MgSnCl6 (space group R-3) by MACE-MPA-0 (machine-learned potential) → GH 14.49 GPa, E_Hill 32.14 GPa, second-order elastic constant C11 25.85 GPa, second-order elastic constant C12 -2.76 GPa, second-order elastic constant C13 11.35 GPa, second-order elastic constant C33 51.36 GPa
rock-salt AgCl (space group Fm-3m) by HSE → calculated energy band gap 2.4 eV; vs expt.: band gap = 3.2 eV (298 K)